{"compound": "CaY5", "space_group": "Amm2, No. 38", "method": "r²SCAN", "occupation n_4d per Y atom": 2.1, "normalized first moment of the occupied Y 4d projected density of states about EF [eV]": -0.99}
{"compound": "5H-CaAlSi", "space_group": "P-6m2", "method": "r²SCAN", "occupation n_3p per Al atom": 2.5, "normalized first moment of the occupied Al 3p projected density of states about EF [eV]": -3.55, "occupation n_3p per Si atom": 3.5, "normalized first moment of the occupied Si 3p projected density of states about EF [eV]": -3.10}
{"compound": "K2O12Se4Zn3", "space_group": "C2/c, No. 15", "method": "r²SCAN", "occupation n_2p per O atom": 5.0, "occupied O 2p band center relative to the valence band maximum [eV]": -2.62}
{"compound": "manganese metagermanate (MnGeO3)", "space_group": "Pmma, No. 51", "method": "r2SCAN+U", "occupation n_3d per Mn atom": 5.2, "occupied Mn 3d band center relative to the valence band maximum [eV]": -2.66, "occupation n_4s per Ge atom": 0.6, "occupied Ge 4s band center relative to the valence band maximum [eV]": -8.76, "occupation n_4p per Ge atom": 0.9, "occupied Ge 4p band center relative to the valence band maximum [eV]": -5.79}
{"compound": "AuIn2", "space_group": "Fm-3m", "method": "r²SCAN", "occupation n_5d per Au atom": 9.5, "normalized first moment of the occupied Au 5d projected density of states about EF [eV]": -5.37, "occupation n_5s per In atom": 1.2, "normalized first moment of the occupied In 5s projected density of states about EF [eV]": -5.59, "occupation n_5p per In atom": 2.0, "normalized first moment of the occupied In 5p projected density of states about EF [eV]": -3.61}
{"compound": "Hf5Sn3N", "space_group": "P63/mcm", "method": "r²SCAN", "occupation n_2p per N atom": 4.1, "normalized first moment of the occupied N 2p projected density of states about EF [eV]": -4.99}
{"compound": "Ag2CdGeSeTe3", "space_group": "Cm, No. 8", "method": "r2SCAN+rVV10", "occupation n_4d per Ag atom": 9.9, "occupied Ag 4d band center relative to the valence band maximum [eV]": -3.97, "occupation n_4d per Cd atom": 10, "occupied Cd 4d band center relative to the valence band maximum [eV]": -8.88, "occupation n_4s per Ge atom": 1.4, "occupied Ge 4s band center relative to the valence band maximum [eV]": -9.68}
{"compound": "LaCu6Al5", "space_group": "Fddd", "method": "r²SCAN", "occupation n_5d per La atom": 2.6, "normalized first moment of the occupied La 5d projected density of states about EF [eV]": -2.60, "occupation n_4f per La atom": 0.2, "normalized first moment of the occupied La 4f projected density of states about EF [eV]": -2.09, "occupation n_3d per Cu atom": 9.7, "normalized first moment of the occupied Cu 3d projected density of states about EF [eV]": -3.65}
{"compound": "Ta5GeB2", "space_group": "I4/mcm", "method": "r²SCAN", "occupation n_2p per B atom": 2.6, "normalized first moment of the occupied B 2p projected density of states about EF [eV]": -3.50}
{"compound": "CoMn3Sc2", "space_group": "Cmcm, No. 63", "method": "r²SCAN", "occupation n_3d per Sc atom": 2.0, "normalized first moment of the occupied Sc 3d projected density of states about EF [eV]": -1.59, "occupation n_3d per Mn atom": 5.7, "normalized first moment of the occupied Mn 3d projected density of states about EF [eV]": -2.83, "occupation n_3d per Co atom": 7.9, "normalized first moment of the occupied Co 3d projected density of states about EF [eV]": -1.73}
{"compound": "KLu(C2O4)2·4H2O", "space_group": "I41/a, No. 88", "method": "r2SCAN+rVV10", "occupation n_3p per K atom": 6.0, "occupied K 3p band center relative to the valence band maximum [eV]": -10.14, "occupation n_5d per Lu atom": 1.2, "occupied Lu 5d band center relative to the valence band maximum [eV]": -4.04, "occupation n_4f per Lu atom": 14, "occupied Lu 4f band center relative to the valence band maximum [eV]": -1.63}
{"compound": "F2OTl4", "space_group": "I-42m, No. 121", "method": "r2SCAN+rVV10", "occupation n_6s per Tl atom": 1.6, "occupied Tl 6s band center relative to the valence band maximum [eV]": -4.00, "occupation n_6p per Tl atom": 0.8, "occupied Tl 6p band center relative to the valence band maximum [eV]": -3.43, "occupation n_2p per O atom": 4.9, "occupied O 2p band center relative to the valence band maximum [eV]": -1.89}